When Sn4Se5 in I4/m, #87 is calculated with PBEsol, the volume is 26.6 Å³ per atom.
We ran r2SCAN+D3(BJ) on Zr2Pt3SSe9 in Cm, #8 and found that its electron effective mass is 0.69 electron masses.
When YMn3Ga9 in C2/m, #12 (under uniaxial strain of +3% in the [001] direction, other dimensions fixed) is calculated with HSE06, the magnetic moment is 0.73 μB per atom.
We ran SCAN on ZrVMoN3 in I4mm, #107 (constrained to the ZrTiMoN3 lattice) (remark: doubtful) and found that its spin polarisation near the Fermi level is 5.45 % and its largest spin moment on one atom is 1.988 μB.
When MnFe in Cmmm, #65 ((010) in-plane biaxial strain of -1.2%) is calculated with PBEsol (remark: doubtful), the volume is 10.3 Å³ per atom.
We ran PET-MAD-S 1.6 (machine-learned potential) on TiCdMg2 in P4/mmm, #123 and found that its elastic constant C44 is 48.61 GPa and its Poisson's ratio (Hill average) is 0.295.
When C18H4F4N4Se4 in P-1, #2 is calculated with r2SCAN+D4, the static dielectric constant is 4.4.
When Ca3Au2AgTl3 in P-62m, #189 ((0001) in-plane biaxial strain of +3%) is calculated with MACE-MPA-0 (machine-learned potential), the volume is 26.0 Å³ per atom.
We ran r2SCAN on LaScO3 in R-3c, #167 and found that its formation energy is -3.86 eV per atom.
We ran PET-MAD-S 1.6 (machine-learned potential) on Cu2In3Sn2 in C2/m, #12 and found that its volume is 21.5 Å³ per atom.
We ran HSE06 on Cu3IrGa8 in Pm-3m, #221 and found that its theoretical band gap is 0.00 eV.
We ran r2SCAN+rVV10 on Na2AlH5 in P4/mmm, #123 and found that its theoretical band gap is 2.35 eV.